formula  symmetry  case  theory  calculated bandgap energy [eV]
InGa2Al3Sb6  No. 156  at a pressure of 4 GPa  hybrid DFT (HSE06)  1.02
CsRbAu2Br2F4  No. 8  keeping the CsRbAu2Cl2F4 lattice  hybrid DFT (HSE06)  2.16
In4As2PSb  No. 82  -1% equibiaxial strain in (001)  sX-LDA  0.29
Ca2Ge4AsP3  No. 6  sheared by +4.5% between the [010] and [001] axes  rVV10  0.00
BiGaSe3  R3m  -  HSE06+D3(BJ)  0.46
Ba2LaTaS6  No. 148  -  GW (G0W0 from HSE06)  2.29
CaNi2PtAl2  No. 65  -  DFT (r2SCAN)  0.00
Mo5Pt3  No. 65  -  hybrid DFT (HSE06)  0.00
CaTaGe  No. 129  -  hybrid DFT (HSE06)  0.00
Ru3Al5  Cmm2  -  SOGGA  0.00
BaAg2S2  No. 139  -  MS1  1.34
BeCu2Cl4  No. 121  at a pressure of 16 GPa  hybrid DFT (HSE06)  4.54
MgNiCuZn  No. 216  at a pressure of 2.5 GPa  hybrid DFT (HSE06)  0.00
CaMgS2  No. 123  +1.2% equibiaxial strain in (001)  DFT (r2SCAN)  2.77
Ga4Cd  C2/m  -  DFT (PBEsol)  0.00
BaMg3O4  No. 221  -  mTASK  2.62